DFT results

formula & space group & system & functional & remark & result \\
\hline
Lu2TaMnC3 & Cm & double counting: fixed, bands: r2scan, kelvin: 600 & r2SCAN+DMFT at 600 K with a fixed double counting, paramagnetic & - & DMFT gap in the paramagnetic phase 0.0 eV; largest single-axis instantaneous local moment from dynamical mean-field theory 2.27 μ_B \\
triclinic Fe$_{4}$MgO$_{5}$ & P-1, #2 & - & r2SCAN+U & - & atomic volume 10.1 Å³/atom \\
monoclinic AuC$_{4}$Rh$_{5}$ & P2$_{1}$/c, #14 & - & r2SCAN & - & atomic volume 12.7 Å³/atom \\
Ti$_3$Mn$_3$C & #227 & non-spin-polarized & r2SCAN & - & ΔH$_{f}$ -0.23 eV atom⁻¹ \\
tetragonal Fe$_{4}$GeSi$_{4}$ & P4mm, #99 & - & r2SCAN & - & shear modulus G 132 GPa; Young's modulus (Y) 330 GPa \\
orthorhombic Si$_{3}$Ti$_{2}$Y$_{2}$ & Pnma, #62 & ISPIN = 1 & r2SCAN & - & ρ$_{calc}$ 4.45 g cm⁻³; cohesive energy per atom 5.31 eV atom⁻¹; DOS at the Fermi level 0.854 per eV per atom \\
Mg5V3O8 & R-3m & - & r2SCAN+U & - & compression modulus 173 GPa \\
Ba8Mn8O21 & C2 & (20-1) surface & r2SCAN & - & E$_{surf}$ 1.08 J/m2 \\
Bi & Cmce & - & r2SCAN+rVV10 & - & ΔH$_{f}$ 0.04 eV atom⁻¹ \\
Lu2MgWO4N2 & P21 & - & r2SCANh & - & atomic volume 11.4 Å³/atom \\
LiAlSnSe$_4$ & I-4 & (100) surface & r2SCAN & - & E$_{surf}$ 0.55 J/m2 \\
Ni2Pd13 & P-1 & (031) surface & r2SCAN & - & vacuum work function 5.06 eV \\
tetragonal CdK$_{4}$P$_{2}$Rb$_{2}$Te & P4/mmm, #123 & - & r2SCAN & - & atomic volume 38.0 Å³/atom \\
cubic MnNiTe & F-43m, #216 & - & r2SCAN & the magnetic order is undecided & magnetization M 1.67 μB/atom \\
trigonal AuBiIn$_{2}$ & P-3m1, #164 & - & r2SCAN+rVV10 & - & ρ$_{calc}$ 10.07 g cm⁻³; cohesive energy per atom 3.10 eV atom⁻¹; DOS at the Fermi level 0.361 per eV per atom \\
rhombohedral GaInSe$_{3}$ & R3m, #160 & - & r2SCAN+rVV10 & - & ρ$_{calc}$ 5.50 g cm⁻³; cohesive energy per atom 3.43 eV atom⁻¹ \\